Calculated properties

Within DFT (r2SCAN), oxygen interstitial (O_i) in a-InGaZnO4 quenched at a rate of 270 K/ps (at a site where it rests at charge 0 as a peroxide ion, with O bonded to Ga at 1.90 Å, Ga at 2.04 Å, and O bonded to In at 2.31 Å, Zn at 2.31 Å, In at 2.63 Å) (remark: a learned potential made the glass; not checked against measurements, and a related check on crystals missed; a single hole may be bound too weakly; one site in one model) is found to have a (0/−) thermodynamic transition level below the conduction band edge of 0.61 eV, a (−/2−) thermodynamic transition level below the conduction band edge of 0.88 eV, a (0/−) thermodynamic transition level above the valence band edge of 0.72 eV and a (−/2−) thermodynamic transition level above the valence band edge of 0.45 eV.